First-principles data

1. gaseous SiCpF, name: (cyclopentadienyl)fluorosilicon: G0W0@ωB97X-D3(BJ)//ωB97X-D3(BJ) (remark: not checked against measurements) IE of occupied level 10, numbered from the top with degenerate levels merged 22.9 eV, IE of occupied level 11, numbered from the top with degenerate levels merged 27.4 eV, IE of occupied level 12, numbered from the top with degenerate levels merged 36.2 eV
2. an O vacancy with added N near the interface of Al2O3 on Al0.25Ga0.75N(0001), 0.8 Å into the amorphous Al2O3 from interface 1, the Ga face, (0001), of Al0.25Ga0.75N against Al2O3: HISS (remark: one site in one model; the glass itself may hold the carrier; the same calculation in HSE06 missed its lab check) thermodynamic charge transition level ε(+3/+2) referenced to the Al0.25Ga0.75N valence band maximum 0.62 eV
3. gaseous OsBr2, name: osmium dibromide: G0W0@ωB97X-D3(BJ)//ωB97X-D3(BJ) (remark: not checked against measurements) IE of occupied level 1, numbered from the top with degenerate levels merged 8.9 eV, IE of occupied level 2, numbered from the top with degenerate levels merged 9.8 eV, IE of occupied level 3, numbered from the top with degenerate levels merged 10.9 eV, IE of occupied level 4, numbered from the top with degenerate levels merged 10.9 eV, IE of occupied level 5, numbered from the top with degenerate levels merged 11.5 eV, IE of occupied level 6, numbered from the top with degenerate levels merged 11.7 eV
4. Al3Pd2(01-12) in P-3m1, D513 structure, 16.9 Å slab, relaxed in the 1×1 cell, cut between atomic planes 1.93 Å apart, with Pd and Al outermost on both sides, for the Pd atom 0.23 Å below the outermost atom: r2SCAN meta-GGA (remark: the indices depend on the axes' setting, which may be turned 180° about c from the usual one) outward displacement from the ideal bulk position -0.06 angstrom, lateral displacement relative to the bulk-terminated position 0.04 angstrom, Bader charge -2.06 e, minimum Pd-Al distance 2.469 angstrom